Simulation summary

transition-state theory on rev-vdW-DF2//r2SCAN+rVV10 gives the etch step (*GeH)(*Si)2Si(OH) + HF(g) → (*GeH)(*Si)2SiF + H2O(g) (HF replacing OH) on Si₀.₅Ge₀.₅(100) with Si–OH and Ge–H on every dimer, alternating between the two sides of the row (Si site, nearest neighbors before the step: O 1.66 Å, Si 2.35 Å, Si 2.36 Å, Ge 2.47 Å, bond broken: 1.66 Å, cell area: 1.22 nm²) (remark: r2SCAN+rVV10 missed its lab check on barriers; one random arrangement of the alloy) a log10(r/s⁻¹) for barrier crossing per vacant site from the gas at 1 Torr and 250 °C of -1.7, a log10(r/s⁻¹) for barrier crossing per vacant site from the gas at 1 Torr and 600 °C of -0.1, a common logarithm of the rate coefficient in s⁻¹ for crossing the barrier from the adsorbed state at 25 °C of -5.1, a common logarithm of the rate coefficient in s⁻¹ for crossing the barrier from the adsorbed state at 250 °C of 2.2 and a common logarithm of the rate coefficient in s⁻¹ for crossing the barrier from the adsorbed state at 600 °C of 6.1.
ωB97M-V//ωB97X-D3(BJ) gives the gas-phase dissociation Hf(OMe)3(OSiMe3)⁺ → Hf(OMe)3 + OSiMe3⁺ (rearranged) (remark: not checked against measurements) a dissociation energy (T = 0 K) of 3.12 eV.
rev-vdW-DF2 predicts that the elementary step CH₂C(O)CHCCH* → CH₂CCHCCH* + O* over Al/Ir-terminated IrAl(110) with 11.7 Al adatoms per nm² (surface cell area 1.02 nm²) (remark: this method missed its lab check on clean surfaces' barriers; the surface itself rearranges; an adsorbed state may be short-lived) has a reverse barrier referenced to the products adsorbed separately of 2.11 eV.
r2SCAN-D4/SMD//B3LYP-D4 gives the cleavage of the Si–N bond by H₃PO₄ in water for the SiF₃-NHSi(CH₃)₃ cluster model of SiCN (1 M etchant, 3 more waters treated explicitly, associative channel) (remark: this method missed its lab check; the change with temperature is unreliable; rough, as its top isn't a saddle; ωB97M-V's Si-N barriers are far below those from measured etch rates) a log10 of the per-bond transition state theory rate in s⁻¹ at 80 °C in 1 M etchant of 3.8 and a log10 of the per-bond transition state theory rate in s⁻¹ at 160 °C in 1 M etchant of 5.6.
PBEsol (partly with r2SCAN force constants) + T-matrix gives the P interstitial (Pᵢ) in c-boron nitride (charge state +1) (remark: not checked against measurements; the defect's scattering is probably a little low; a charged defect's resonance can depend on the cell's size) a f_res,min from the phonon scattering phase shifts, sharp or broad resonance of 5.8 THz.
r²SCAN predicts that an O atom (bonded to 1 Ga and 3 Zn; 2.75 Å from the defect) at an O vacancy holding one H (charge -1; as H on metal; the missing O was bonded to 1 Ga and 3 Zn; nearest metals Ga at 1.7 Å, Zn at 1.8 Å, Zn at 2.3 Å, Zn at 2.6 Å and Zn at 3.1 Å) in amorphous Ga-Zn-O with Ga:Zn = 1:5 (remark: such values missed their lab check; a learned potential made the glass; it may ionize in a larger cell; metals trap two of the electrons, and in HSE06 such forms are almost never as stable as charge +1) has an electric quadrupole coupling constant C_Q of the O-17 nucleus of 3.15 MHz and a quadrupole asymmetry parameter η of 0.20.
HSE06 on r2SCAN geometries predicts that an O atom (bonded to 1 In and 2 Ga; 3.77 Å from the defect) at an O vacancy (charge 0; the missing O was bonded to 1 In and 2 Ga; nearest metals In at 1.4 Å, Ga at 1.5 Å, Ga at 2.5 Å, In at 3.4 Å and Ga at 3.6 Å) in amorphous In-Ga-O with In:Ga = 1:5 (remark: such values missed their lab check; a learned potential made the glass) has an electric quadrupole coupling constant C_Q of the O-17 nucleus of 4.70 MHz.
r²SCAN predicts that the polar Pca2₁ phase of Hf₀.₅Zr₀.₅O₂ with 9.38 cat.% La and 9.38 cat.% V (stress-free, one Hf₁₃Zr₁₃La₃V₃O₆₄ SQS, monodomain, 1 = long axis, 3 = polarization direction with fluorite as the nonpolar reference) (remark: not checked against measurements; the polar phase is strongly distorted; functionals disagree widely) has a d33,f of a substrate-clamped film along the c axis of -27.80 pm/V.
r²SCAN gives an O atom (bonded to 1 In and 2 Zn; to 1 In and 3 Zn without the defect; 2.67 Å from the defect) at interstitial H (charge +1; as a hydroxyl; nearest metals Zn at 2.4 Å, Zn at 2.4 Å, Zn at 2.5 Å, Zn at 2.5 Å and In at 3.0 Å) in amorphous In-Zn-O with In:Zn = 1:3 (remark: not checked against measurements; a learned potential made the glass; includes a lasting rearrangement of the glass; without the cell's charged background, about 0.2 eV higher per unit of positive charge; with the core hole its sign may differ) an O 1s binding energy shift in the initial-state approximation, relative to the O mean in the pristine film of -0.66 eV and an initial-state O 1s core-level shift (CLS) from the same atom's binding energy in the pristine structure of -0.62 eV.
PBEsol on r2SCAN+rVV10 geometries predicts that N_O at the 180° (213̄0) domain wall in wurtzite ZnO (IDB*-type boundary kinked every 2½ cells, advancing by displacement of its kinks, defect in the -1 charge state, 89 Å² of wall per defect) (remark: not checked against measurements; uncorrected for its images' field, which can attract the wall) has an energy of attraction between the defect and the domain wall (negative if they repel) of 0.028 eV and a defect energy offset between the two domains, magnitude of 0.000 eV.
HSE06 (partly with r2SCAN force constants) + T-matrix and Boltzmann transport predicts that a N dopant on an O site (N_O) in bixbyite indium oxide (1E20 defects/cc, defect charge -1, free-carrier scattering off) (remark: the same calculation in r2SCAN missed its lab check on dopants that give free carriers; the defect's scattering is probably a little low) has a κph at T = 200 K of 21.4 W/m-K, a κph at T = 400 K of 9.13 W/m-K and a κph at T = 600 K of 6.12 W/m-K.
binary-encounter-Bethe (BEB) theory on Hartree-Fock orbitals with an ωB97M-V threshold predicts that gaseous GeMe2Br2 (name: dibromodimethylgermane) (remark: not checked against measurements) has a Maxwellian electron-impact ionization rate coefficient at Te = 2 eV of 4.1e-16 m³/s.
r2SCAN+rVV10 with HSE06 band edges gives the N interstitial (Nᵢ) in rhombohedral bismuth selenide (remark: a lower state may be missing; a further charge may be stable; this method missed its lab check) a lowest value of q among the stable charge states of -1 e.
r²SCAN gives an O atom (bonded to 1 In, 1 Ga and 2 Zn; 3.69 Å from the defect) at interstitial H (charge -1; as H on metal; nearest metals Zn at 1.6 Å, In at 1.9 Å, Zn at 2.4 Å, Zn at 2.5 Å and Ga at 2.9 Å) in amorphous oxide with a metal composition of In:Ga:Zn = 2:1:3 (remark: such values missed their lab check; a learned potential made the glass; usually not the lowest form at this charge; the sign means little, as η is near 1) an electric quadrupole coupling constant C_Q of the O-17 nucleus of -3.16 MHz and a quadrupole asymmetry parameter η of 0.96.
r2SCAN-D4//ωB97X-D3(BJ) gives gas-phase N₂H₄ activation by Pt(CH₂CHCH₂)₂ through oxidative addition to yield Pt(CH₂CHCH₂)₂(NH₂)₂ (remark: the same calculation in ωB97M-V missed its lab check on activation energies; spin-contaminated) an enthalpy of activation at 298 K (singlet pathway, from separated reactants) of 173.3 kJ/mol.
RPBE gives a Si dangling bond (backed by three O) near the interface of SiO2 on Si(110) (4.3 Å into the amorphous SiO2 from interface 2, total charge 0, reaction: Si-H + H′2 → Si-H′ + HH′) (remark: one path at one site in one model; the same calculation in HSE06 missed its lab check) an Ea,fwd of 2.33 eV, a barrier height for the reverse reaction of 2.48 eV and a ΔE_rxn of -0.14 eV.
rev-vdW-DF2 gives AlCl₃* dissociating to AlCl₂* + Cl* on Al/Ni-terminated NiAl(110) at 3.0 Me-amd/nm² (1.64 nm² cell, Me-amd: N,N'-dimethylacetamidinate) an Al-Cl separation at the saddle point for the dissociating bond of 2.77 Å, a magnitude of the imaginary frequency at the transition state in the rigid-slab approximation of 56 1/cm, a transition-state net Bader charge of the adsorbate of -0.40 e and a zero-point energy correction to the forward activation energy of -0.01 eV.
HSE06 predicts that the C-Ti pair (C_Si–Ti_Si) in beta-silicon nitride (P6₃/m) (charge -3, spin 1/2, about C1 symmetry, nucleus: Si with 4 N at 1.65 to 1.75 Å, 3.08 Å from the atom with the most spin) (remark: the isotropic part lacks core polarization) has a weakest principal silicon-29 hyperfine coupling of -17.1 MHz, a ²⁹Si principal hyperfine coupling constant (intermediate in magnitude) of -17.5 MHz and a largest-magnitude principal value of the ²⁹Si hyperfine tensor of -20.8 MHz.
ωB97X-D3(BJ) gives gaseous Fe(CO)4(PMe3)⁻ (doublet, in loosely held pieces, anion of: tetracarbonyl(trimethylphosphine)iron) a zero-point vibrational energy of 4.002 eV.
r²SCAN gives a Pd dopant on a N site (Pd_N) in trigonal V₂N (divanadium nitride) (P3̄1m) (energetically preferred site among the inequivalent ones) (remark: not checked against measurements) a dissolution energy of Pd with bulk Pd and N₂ as reference states of 6.98 eV.
r2SCAN+rVV10 gives a surface Ta atom (bonded to H and 10 Ta, and to O of the adsorbate; 0.1 Å above the adsorbate-free surface's top heavy atom) beside reacted OH (split into O (on Ta) and H (on Ta)) on adsorbate-free Ta(110) (adsorption density 0.81 nm⁻²) (remark: other products may be lower) a length of the Ta–H bond of 2.02 Å, a minimum Ta–Ta bond length of 2.80 Å, a largest bond length d(Ta–Ta) of 3.33 Å and a Ta–O bond length to the adsorbate of 2.05 Å.
r²SCAN gives vacancy-assisted Bi migration in hexagonal NbN (niobium nitride) (P6̄m2) (at a Nb lattice site with a paired Nb vacancy, rich limits bounded by the pure elements or by spontaneously forming vacancies, no competing compounds included) (remark: this method missed its lab check; diffusion in real samples may be far faster) an Ea for diffusion, equilibrium cv, Nb-rich of 6.22 eV and an Ea for diffusion, equilibrium cv, N-rich of 3.56 eV.
PBE0-D3(BJ)/SMD//B3LYP-D4 gives In–As oxidation by H₂O₂(aq) in InAs modeled as the In(OH)₂(H₂O)-AsH₂ cluster (+4 explicit H₂O, c(etchant) = 1 mol/L, stepwise oxidation, alternative to the most favorable path found) (remark: this method missed its lab check; the metal has fewer neighbors than in many solids, so may react far more easily than its film; the metal may hold too few waters; ωB97M-V's barriers on metals are below measured ones) a Gibbs free energy barrier at 25 °C (largest rise from the reactants or any preceding minimum) of 115.0 kJ/mol.
r²SCAN predicts that a Ga atom (bonded to 5 O; 3.90 Å from the defect) at an O vacancy holding one H (charge +1; as H on metal; the missing O was bonded to 1 In and 2 Zn; nearest metals Zn at 1.9 Å, In at 1.9 Å, Zn at 1.9 Å, Ga at 3.5 Å and Ga at 3.7 Å) in amorphous oxide with a metal composition of In:Ga:Zn = 1:2:1 (remark: not checked against measurements; a learned potential made the glass; includes a lasting rearrangement of the glass; without the cell's charged background, about 0.2 eV higher per unit of positive charge; with the core hole its sign may differ) has a Ga 1s binding energy shift in the initial-state approximation, relative to the Ga mean in the pristine film of 0.05 eV and an initial-state Ga 1s core-level shift (CLS) from the same atom's binding energy in the pristine structure of 0.13 eV.